Calculated properties

Compound; Space group; Functional; Result
MgSc4S7; Cm; r2SCAN+rVV10; "ρ 3.12 g/cc; energy above the convex hull of competing phases 58 meV per atom; cohesive energy (E_coh) 5.42 eV per atom"
ordered Mn2Ga0.5Al2.5; C2/m; DFT (r2SCAN); "ρ 4.66 g/cc; energy above the convex hull of competing phases 67 meV per atom; cohesive energy (E_coh) 3.58 eV per atom; electronic density of states at the Fermi level N(EF) 0.42 per eV per atom"
BaCuAs; P63/mmc; DFT (r2SCAN); "ρ 6.08 g/cc; energy above the convex hull of competing phases -38 meV per atom; cohesive energy (E_coh) 3.84 eV per atom; electronic density of states at the Fermi level N(EF) 0.06 per eV per atom"
Ag6CdGa; P4/mmm; DFT (r2SCAN); "ρ 9.88 g/cc; energy above the convex hull of competing phases 17 meV per atom; cohesive energy (E_coh) 2.66 eV per atom; electronic density of states at the Fermi level N(EF) 0.29 per eV per atom"